Simulation summary

willemite-II Si3N4 (I-43d, cubic), +1.5% equibiaxial strain in (001)
functional: PBEsol
me*: 0.57 mₑ
experiment: Si3N4 (amorphous): electron mass 0.5 m_e (film, approximate value)

GaN (P42/mnm)
functional: mTASK
me*: 0.19 mₑ
experiment: GaN (phase not stated): electron mass 0.2 m_e (isotropic, conduction band minimum)

SnPb2SrTe3S (Pm, monoclinic)
functional: LDA
me*: 0.36 mₑ

AlTlAgNaS4 (I-4, tetragonal)
functional: LMBJ
me*: 0.57 mₑ

ordered Cs0.5K0.5InF3 (R3, rhombohedral)
functional: PBEsol
remark: doubtful
me*: 0.67 mₑ

Tl5HF4 (C2/m, monoclinic), cell parameters taken from Cs5HF4
functional: PBEsol
me*: 0.73 mₑ

C32H22Br2O2 (P-1, triclinic), under an applied pressure of 2 GPa
functional: SCAN
remark: doubtful
me*: 3.79 mₑ

ordered Ga0.2Al0.8P (I-4m2, tetragonal), cell parameters taken from GaAl4As5
functional: r2SCAN
remark: doubtful
me*: 0.37 mₑ

Al2Sc2BaO7 (P63/m, hexagonal), under an applied pressure of 4.5 GPa
functional: PBEsol
remark: doubtful
me*: 1.84 mₑ

SrGeP2O8 (C2/m, monoclinic)
functional: SOGGA11
me*: 0.88 mₑ

C4H5I3O3 (P-1, triclinic), under an applied pressure of 6 GPa
functional: r²SCAN+D3(BJ)-ATM+SOC
me*: 0.79 mₑ

MnZrO4 (P21/c, monoclinic), under an applied pressure of 6 GPa
functional: r2SCAN
remark: doubtful
me*: 0.68 mₑ

TlICl6 (R-3m, rhombohedral)
functional: r2SCAN
me*: 0.61 mₑ

ordered Hg0.25Zn0.75Se (I-42m, tetragonal)
functional: PBEsol
me*: 0.05 mₑ

C6H6N4O2 (P-1, triclinic), under an applied pressure of 4 GPa
functional: r²SCAN+D3(BJ)-ATM
me*: 2.16 mₑ

ordered ZnSe0.2Te0.8 (I-4, tetragonal)
functional: PBEsol
me*: 0.08 mₑ

VSc2AsO8 (Amm2, orthorhombic)
functional: PBEsol
me*: 1.84 mₑ

Sc2TaNbO8 (Pnc2), +1.2% biaxial strain in the (001) plane
functional: r2SCAN
remark: doubtful
me*: 1.63 mₑ

RhMnTiGe (F-43m, cubic)
functional: BEEF-vdW
remark: doubtful: the gap is so narrow that the bands may be inverted
me*: 1.56 mₑ

Ba2Si3O8 (P21, monoclinic), +1.5% equibiaxial strain in (001)
functional: TASK
me*: 0.51 mₑ

Ga2In4Se5S (P3m1, trigonal), -2.4% [1-100] uniaxial strain
functional: rev-vdW-DF2
me*: 0.08 mₑ

C6N6O3 (P21, monoclinic)
functional: HSE06+D3(BJ)
me*: 2.42 mₑ

SnZnRb2Te4 (I-42m, tetragonal)
functional: PBEsol+U
me*: 0.35 mₑ

rocksalt NaCl (Fm-3m, cubic), +1.5% equibiaxial strain in (110)
functional: LDA
me*: 0.37 mₑ